First-principles data

compound & space group & system & functional & remark & DOS near EF (about ±0.4 eV) [states/eV per atom] \\
\hline
ZrNi2Si2 & I4/mmm, no. 139 & Pd_Zr defect, 1 in 5 & r2SCAN+rVV10 & - & 0.550 \\
A15 V3Ni & - & - & TPSS & - & 1.347 \\
Au5Sn & R32 & Ir substituting for Au (next to 10 Au and 2 Sn), 1 in 20 & r2SCAN meta-GGA & doubtful & 0.338 \\
NbW3S3Se5 & Pm & P substituting for S (site 2 of 3), 1 in 6 & GFN1-xTB (tight binding) & - & 0.565 \\